Relaxed structures from a DFT study of Zn on Al's site at the Al core of the 90° Shockley partial in AlAs (F-43m)

They can include metastable forms and reference structures, such as a clean host or a free molecule. Learned potentials proposed many of the starting structures, and made any amorphous part.

The defect in the dipole's cell (Al287As288Zn, charge -1), relaxed in r2SCAN:
576
Lattice="19.6482 -19.728 0.0167 22.0094 19.728 -0.0284 0 0 16.0645" pbc="T T T"
Al 22.735 -16.025 0.011
As 15.68 -13.553 0.009
Al 18.009 -12.728 0.009
As 10.992 -10.26 0.022
As 17.978 -10.268 0.006
Al 20.301 -9.445 0.005
As 20.339 -6.984 0.005
As 27.229 -7.004 0.002
Al 22.656 -6.159 0.003
Al 29.536 -6.219 0.023
Al 8.611 -6.121 0.014
Al 15.729 -6.115 0.006
As 36.275 -3.798 -0.007
As 8.507 -3.668 0.021
As 22.793 -3.695 -0.001
As 29.604 -3.749 0.019
Al 3.814 -2.863 0.009
Al 18.187 -2.883 0.007
Al 1.101 0.417 0.013
Al 7.94 0.397 0.036
As 35.473 2.836 0.01
As 21.198 2.873 -0.005
As 14.405 3.027 -0.009
Al 23.522 3.712 -0.006
Al 37.8 3.715 -0.015
Al 16.69 3.756 -0.004
As 30.653 6.121 0.039
As 16.756 6.201 0.008
As 23.636 6.172 0
Al 19.05 7.002 0.001
Al 25.964 6.99 0.006
Al 32.991 6.983 0.004
As 12.154 9.419 -0.01
As 19.067 9.455 0.007
As 25.999 9.453 0.001
Al 14.455 10.212 0.029
Al 21.366 10.284 -0.003
Al 28.326 10.283 0.012
As 21.322 12.744 -0.007
As 28.296 12.746 -0.005
Al 16.718 13.481 -0.002
Al 23.63 13.569 -0.011
As 23.509 16.028 -0.024
Al 18.882 16.83 -0.023
As 3.435 -0.416 0.07
Al 30.635 3.64 0.1
As 14.428 12.661 0.075
Al 31.919 -3.02 0.231
Al 14.001 0.615 0.217
As 32.475 -0.611 0.744
Al 11.676 0.6 1.341
As 12.266 -3.573 1.848
As 34.777 -0.616 1.751
Al 12.201 -6.05 1.944
As 28.852 -0.473 1.943
Al 24.371 0.428 1.935
As 10.973 2.925 1.919
As 16.976 -16.841 2.013
Al 19.293 -16.013 2.017
As 19.175 -13.557 2.014
As 26.066 -13.528 1.99
Al 14.481 -12.752 2.019
Al 21.488 -12.736 2.013
As 14.477 -10.274 2.012
As 21.452 -10.277 2.01
As 28.337 -10.281 1.997
Al 30.651 -9.529 2.01
Al 9.832 -9.39 2.033
Al 16.818 -9.445 2.02
Al 23.758 -9.449 2.011
As 30.642 -7.092 2.016
As 16.86 -6.985 2.022
As 23.789 -6.992 2.008
As 9.845 -6.901 2.021
Al 19.193 -6.156 2.016
Al 26.097 -6.187 2.007
As 5.026 -3.669 2.027
As 19.342 -3.695 2.019
As 26.198 -3.723 2
Al 35.148 -3.049 2.018
Al 21.673 -2.862 2.007
Al 28.502 -2.934 2.017
Al 14.73 -2.833 1.96
As 22.026 -0.41 1.986
Al 17.543 0.399 2.024
Al 39.319 0.435 1.969
As 4.228 2.868 1.998
As 17.77 2.866 2.006
As 24.697 2.879 1.992
Al 34.198 3.594 2.021
Al 20.068 3.701 2.007
Al 27.06 3.685 2.003
Al 6.494 3.75 1.961
Al 13.236 3.795 1.973
As 34.15 6.088 2.003
As 13.294 6.234 2.008
As 20.179 6.163 2.01
As 27.143 6.153 2.01
Al 8.716 7.005 1.956
Al 15.603 6.984 2.015
Al 22.485 6.999 2.009
As 15.611 9.43 2.033
As 22.521 9.462 2.008
As 29.517 9.453 2.021
Al 17.906 10.251 2.016
Al 24.838 10.291 2.008
As 17.865 12.706 2.017
As 24.808 12.756 2.001
Al 20.155 13.547 2.002
Al 27.132 13.596 2.004
As 20.035 16.007 1.987
Al 22.323 16.85 1.983
As 21.986 19.305 1.984
Al 32.931 -6.312 2.124
Al 7.356 -2.794 2.059
As 15.27 -0.424 2.058
Al 4.647 0.421 2.053
Al 29.487 6.969 2.05
As 7.023 -0.344 2.178
As 31.766 2.786 2.155
As 32.89 -3.873 2.266
Al 31.08 0.416 2.478
As 11.799 -0.386 3.669
Al 11.218 -2.761 3.917
As 38.112 -0.423 3.918
Al 27.703 0.418 3.899
Al 35.736 0.42 3.888
Al 9.871 3.776 3.945
As 20.443 -16.852 4.022
Al 22.747 -16.025 4.026
As 15.678 -13.563 4.022
As 22.631 -13.569 4.02
Al 18.009 -12.739 4.023
Al 24.931 -12.746 4.014
As 10.994 -10.269 4.034
As 17.984 -10.281 4.022
As 24.885 -10.293 4.015
Al 20.305 -9.454 4.019
Al 27.188 -9.499 4.008
Al 13.321 -9.391 4.013
As 27.186 -7.057 4.015
As 20.347 -6.995 4.017
As 13.341 -6.905 3.991
Al 29.499 -6.342 4.024
Al 22.66 -6.163 4.015
Al 15.705 -6.117 4.023
Al 8.69 -6.002 4.032
As 29.493 -3.92 4.008
As 36.281 -3.774 4.049
As 15.805 -3.652 4.037
As 22.795 -3.703 4.012
As 8.717 -3.488 4.037
Al 3.792 -2.873 4.025
Al 18.188 -2.856 4.02
Al 25.107 -2.879 4.007
As 3.442 -0.421 4.016
As 25.405 -0.422 3.977
Al 1.124 0.422 3.997
Al 14.099 0.385 4.032
Al 20.918 0.418 4.027
As 28.215 2.842 4.033
As 14.326 2.862 3.965
As 21.212 2.874 4.012
As 35.452 2.862 4.009
As 7.566 3.011 3.996
Al 16.623 3.681 4.005
Al 23.537 3.71 4.004
Al 37.796 3.706 3.986
As 16.722 6.144 4.021
As 9.858 6.225 3.96
As 23.65 6.176 4.011
Al 12.154 7.012 4.01
Al 19.023 6.969 4.016
Al 25.978 7.004 4.014
Al 32.993 6.971 4.019
As 19.053 9.428 4.019
As 12.147 9.452 4.019
As 26.024 9.477 4.013
Al 14.462 10.203 4.048
Al 21.353 10.268 4.015
Al 28.355 10.326 4.021
As 21.313 12.729 4.01
As 28.362 12.811 4.007
Al 16.719 13.496 4.033
Al 23.62 13.559 4.006
As 23.494 16.017 3.994
Al 18.878 16.851 3.985
As 18.58 -0.411 4.078
As 30.65 6.115 4.082
As 14.446 12.641 4.092
Al 30.622 3.634 4.15
Al 31.702 -3.045 4.269
Al 8.05 0.609 4.271
As 31.19 -0.625 4.803
Al 10.374 0.595 5.381
As 28.878 -0.618 5.781
As 34.805 -0.48 5.928
Al 39.3 0.423 5.936
As 10.981 2.933 5.935
As 16.957 -16.851 6.024
Al 19.282 -16.026 6.03
As 19.168 -13.569 6.032
As 26.063 -13.527 6.037
Al 14.516 -12.715 6.031
Al 21.482 -12.746 6.03
As 21.446 -10.287 6.029
As 28.337 -10.28 6.018
As 14.494 -10.247 6.018
Al 23.752 -9.461 6.022
Al 30.646 -9.506 6.045
Al 9.833 -9.394 6.042
Al 16.831 -9.436 6.026
As 16.872 -6.977 6.02
As 23.777 -7.006 6.025
As 9.844 -6.905 6.038
Al 19.206 -6.159 6.024
Al 26.084 -6.217 6.025
Al 12.198 -6.054 6.021
As 26.162 -3.764 6.023
As 5.008 -3.699 6.024
As 19.345 -3.702 6.019
As 12.252 -3.569 6.021
Al 28.468 -3.04 6.006
Al 21.679 -2.867 6.021
Al 35.123 -2.945 6.038
Al 7.328 -2.81 6.028
As 22.041 -0.418 6.028
Al 24.355 0.439 6.005
As 4.218 2.874 6.024
As 17.746 2.863 6.02
As 24.682 2.889 6.02
Al 13.27 3.719 5.982
Al 20.059 3.69 6.016
Al 27.032 3.708 6.019
Al 6.494 3.75 6.03
As 13.29 6.175 6.002
As 20.172 6.155 6.023
As 27.134 6.171 6.029
As 34.198 6.167 6.026
Al 8.717 7 5.98
Al 15.592 6.965 6.031
Al 22.483 6.988 6.019
As 22.518 9.452 6.021
As 29.512 9.469 6.036
Al 17.905 10.234 6.028
Al 24.835 10.279 6.02
As 17.874 12.687 6.029
As 24.8 12.741 6.012
Al 20.156 13.552 6.015
Al 27.122 13.574 6.01
As 20.034 16.016 5.997
Al 22.324 16.857 5.999
As 22.001 19.316 5.973
As 30.639 -7.066 6.054
Al 32.94 -6.302 6.111
Al 14.673 -2.796 6.061
As 6.75 -0.411 6.103
Al 4.478 0.411 6.062
Al 17.379 0.412 6.073
Al 34.275 3.704 6.052
Al 29.476 6.991 6.066
As 15.607 9.415 6.053
As 32.907 -3.861 6.198
As 14.994 -0.347 6.186
As 31.944 2.837 6.174
Al 32.593 0.458 6.489
As 10.227 -0.407 7.684
Al 10.848 -2.788 7.946
Al 27.941 0.423 7.916
Al 35.96 0.401 7.888
As 20.433 -16.855 8.041
Al 22.736 -16.025 8.044
As 15.681 -13.554 8.042
As 22.633 -13.563 8.04
Al 18.011 -12.733 8.041
Al 24.924 -12.704 8.032
As 17.982 -10.273 8.037
As 24.898 -10.253 8.033
Al 27.208 -9.461 8.026
Al 13.33 -9.417 8.033
Al 20.304 -9.449 8.037
As 20.344 -6.988 8.038
As 27.229 -7.004 8.036
As 13.371 -6.948 8.01
Al 22.661 -6.161 8.034
Al 15.726 -6.143 8.033
As 36.274 -3.798 8.025
As 15.856 -3.689 8.022
As 22.799 -3.697 8.031
Al 3.813 -2.863 8.04
Al 18.215 -2.874 8.034
Al 25.117 -2.866 8.024
As 18.584 -0.428 8.029
As 25.562 -0.417 7.954
As 38.262 -0.433 7.975
Al 1.101 0.417 8.045
Al 20.898 0.42 8.016
As 35.473 2.835 8.042
As 7.63 2.875 8.011
As 21.198 2.874 8.028
As 28.245 2.863 8.006
As 14.404 3.012 8.017
Al 23.523 3.713 8.026
Al 37.8 3.713 8.018
Al 9.887 3.759 7.952
Al 16.688 3.75 8.034
As 9.854 6.206 7.983
As 16.754 6.196 8.04
As 23.636 6.173 8.032
Al 12.16 6.978 8.01
Al 19.049 6.999 8.034
Al 25.964 6.991 8.038
Al 32.991 6.982 8.037
As 12.153 9.42 8.022
As 19.066 9.453 8.039
As 26 9.455 8.033
Al 21.365 10.282 8.029
Al 28.328 10.285 8.045
As 21.321 12.743 8.025
As 28.3 12.749 8.027
Al 16.717 13.48 8.03
Al 23.629 13.569 8.021
As 23.508 16.028 8.007
Al 18.881 16.83 8.01
As 10.992 -10.259 8.056
Al 29.537 -6.219 8.056
Al 8.615 -6.12 8.051
As 8.519 -3.665 8.05
As 29.605 -3.749 8.052
As 3.435 -0.416 8.102
Al 7.936 0.397 8.07
Al 30.635 3.64 8.132
As 30.653 6.122 8.072
Al 14.455 10.212 8.061
As 14.428 12.661 8.107
Al 31.92 -3.02 8.264
Al 13.983 0.608 8.291
As 32.475 -0.611 8.776
Al 11.659 0.595 9.404
As 34.777 -0.616 9.783
As 12.267 -3.571 9.897
As 16.976 -16.841 10.045
Al 19.293 -16.013 10.05
As 19.175 -13.557 10.048
As 26.066 -13.528 10.023
Al 21.488 -12.736 10.046
As 14.477 -10.274 10.047
As 21.452 -10.277 10.044
As 28.337 -10.281 10.03
Al 30.651 -9.529 10.042
Al 16.818 -9.446 10.046
Al 23.758 -9.449 10.044
As 30.641 -7.092 10.049
As 16.861 -6.985 10.05
As 23.789 -6.992 10.042
Al 19.193 -6.156 10.045
Al 26.097 -6.187 10.04
Al 12.201 -6.051 9.993
As 26.198 -3.723 10.035
Al 21.671 -2.863 10.035
Al 14.732 -2.833 10.039
As 28.851 -0.473 9.976
As 22.025 -0.41 10.021
Al 24.37 0.428 9.968
Al 39.319 0.435 10.001
As 4.228 2.868 10.031
As 10.973 2.928 9.952
As 17.77 2.866 10.041
As 24.697 2.878 10.025
Al 20.068 3.701 10.043
Al 27.06 3.684 10.035
Al 6.494 3.75 9.996
Al 13.239 3.792 10.005
As 34.15 6.088 10.036
As 13.295 6.231 10.036
As 20.179 6.163 10.042
As 27.143 6.153 10.042
Al 8.716 7.004 9.99
Al 15.603 6.983 10.048
Al 22.485 6.999 10.041
As 22.521 9.462 10.04
Al 17.906 10.25 10.048
Al 24.838 10.291 10.04
As 17.865 12.706 10.049
As 24.808 12.755 10.032
Al 20.155 13.547 10.034
Al 27.131 13.595 10.037
As 20.034 16.007 10.019
Al 22.323 16.85 10.015
As 21.986 19.305 10.017
Al 14.481 -12.752 10.052
Al 9.832 -9.39 10.069
As 9.844 -6.901 10.057
As 5.024 -3.669 10.056
As 19.34 -3.695 10.051
Al 35.148 -3.049 10.051
Al 28.501 -2.934 10.051
Al 7.354 -2.795 10.093
As 15.271 -0.424 10.104
Al 4.647 0.421 10.086
Al 17.544 0.4 10.074
Al 34.198 3.594 10.053
Al 29.487 6.969 10.083
As 15.611 9.43 10.065
As 29.516 9.453 10.054
Al 32.931 -6.311 10.156
As 7.023 -0.344 10.211
As 31.766 2.786 10.187
As 32.89 -3.873 10.299
Al 31.079 0.415 10.511
As 11.809 -0.397 11.713
Al 27.701 0.418 11.932
Al 35.737 0.421 11.92
Al 24.93 -12.745 12.047
As 24.885 -10.292 12.049
Al 27.188 -9.499 12.041
Al 13.32 -9.382 12.047
As 27.185 -7.057 12.048
As 13.344 -6.9 12.031
Al 22.655 -6.161 12.048
Al 15.709 -6.09 12.049
As 29.492 -3.921 12.041
As 22.788 -3.702 12.044
Al 18.155 -2.867 12.048
Al 25.102 -2.879 12.039
Al 11.213 -2.774 11.984
As 3.442 -0.421 12.048
As 25.403 -0.422 12.01
As 38.113 -0.423 11.951
Al 1.124 0.423 12.03
As 14.327 2.865 11.992
As 21.211 2.872 12.045
As 35.452 2.863 12.041
As 7.567 3.009 12.029
Al 16.622 3.683 12.043
Al 23.535 3.709 12.036
Al 37.796 3.707 12.019
Al 9.872 3.775 11.982
As 9.859 6.225 11.992
As 23.65 6.174 12.043
Al 12.156 7.01 12.041
Al 19.024 6.97 12.049
Al 25.977 7.003 12.047
As 12.148 9.45 12.05
As 26.022 9.475 12.044
Al 21.353 10.268 12.048
As 21.313 12.729 12.042
As 28.357 12.808 12.039
Al 23.62 13.559 12.038
As 23.494 16.017 12.025
Al 18.878 16.851 12.018
As 20.443 -16.852 12.056
Al 22.747 -16.025 12.059
As 15.678 -13.562 12.055
As 22.63 -13.568 12.054
Al 18.008 -12.734 12.054
As 10.994 -10.27 12.068
As 17.98 -10.276 12.053
Al 20.302 -9.451 12.051
As 20.342 -6.992 12.051
Al 29.499 -6.343 12.057
Al 8.684 -6.003 12.069
As 36.281 -3.773 12.081
As 15.802 -3.654 12.075
As 8.705 -3.491 12.065
Al 3.792 -2.873 12.056
As 18.577 -0.418 12.119
Al 14.111 0.381 12.103
Al 20.908 0.414 12.061
As 28.214 2.842 12.066
As 16.723 6.146 12.053
As 30.649 6.114 12.115
Al 32.993 6.971 12.051
As 19.053 9.429 12.051
Al 14.462 10.203 12.08
Al 28.353 10.324 12.054
As 14.446 12.641 12.124
Al 16.719 13.496 12.065
Al 30.621 3.633 12.183
Al 31.701 -3.045 12.302
Al 8.054 0.608 12.305
As 31.189 -0.625 12.835
Al 10.378 0.59 13.415
As 28.877 -0.619 13.813
Al 28.465 -3.04 14.038
As 34.805 -0.48 13.96
Al 24.351 0.438 14.037
Al 39.3 0.423 13.968
As 10.985 2.93 13.968
Al 13.275 3.719 14.013
Al 20.059 3.694 14.048
As 13.291 6.177 14.034
Al 8.718 7 14.012
As 24.798 12.74 14.044
Al 20.156 13.552 14.048
Al 27.12 13.573 14.042
As 20.035 16.016 14.029
Al 22.325 16.857 14.031
As 22.002 19.316 14.005
As 16.957 -16.85 14.057
Al 19.281 -16.023 14.062
As 19.166 -13.565 14.064
As 26.064 -13.527 14.069
Al 14.515 -12.711 14.063
Al 21.481 -12.743 14.063
As 21.443 -10.284 14.061
As 28.338 -10.28 14.05
As 14.493 -10.245 14.051
Al 23.749 -9.459 14.054
Al 30.647 -9.508 14.076
Al 9.826 -9.398 14.074
Al 16.828 -9.424 14.059
As 30.64 -7.067 14.086
As 16.865 -6.97 14.052
As 23.773 -7.004 14.058
As 9.836 -6.916 14.07
Al 32.94 -6.303 14.143
Al 19.195 -6.151 14.057
Al 26.082 -6.217 14.058
Al 12.179 -6.031 14.053
As 26.159 -3.763 14.055
As 5.003 -3.7 14.056
As 19.334 -3.697 14.051
As 12.243 -3.576 14.057
Al 21.665 -2.868 14.053
Al 35.124 -2.945 14.07
Al 7.322 -2.813 14.059
Zn 14.653 -2.798 14.098
As 6.749 -0.412 14.135
As 22.039 -0.419 14.06
Al 4.479 0.411 14.094
Al 17.349 0.418 14.108
As 4.218 2.874 14.056
As 17.753 2.868 14.053
As 24.68 2.887 14.052
Al 6.494 3.75 14.062
Al 27.03 3.706 14.051
Al 34.275 3.704 14.084
As 20.175 6.159 14.055
As 27.132 6.168 14.061
As 34.198 6.167 14.058
Al 15.593 6.967 14.063
Al 22.484 6.99 14.051
Al 29.473 6.988 14.098
As 15.608 9.417 14.085
As 22.518 9.453 14.053
As 29.508 9.463 14.068
Al 17.906 10.235 14.06
Al 24.835 10.279 14.052
As 17.875 12.688 14.061
As 32.907 -3.861 14.23
As 15.009 -0.356 14.224
As 31.944 2.837 14.207
Al 32.593 0.458 14.521
As 10.224 -0.415 15.713
Al 10.839 -2.808 15.937
Al 27.94 0.422 15.949
Al 35.96 0.402 15.92
As 13.374 -6.942 16.033
As 25.561 -0.418 15.985
As 38.262 -0.433 16.007
Al 20.89 0.417 16.047
As 7.631 2.875 16.042
As 28.244 2.862 16.038
Al 9.89 3.759 15.982
As 9.855 6.206 16.015
Al 12.162 6.977 16.043
As 20.433 -16.854 16.072
As 22.633 -13.562 16.071
Al 24.924 -12.703 16.063
As 24.897 -10.253 16.064
Al 27.208 -9.46 16.058
Al 13.329 -9.408 16.063
As 15.857 -3.689 16.052
Al 25.113 -2.866 16.056
As 18.582 -0.433 16.053
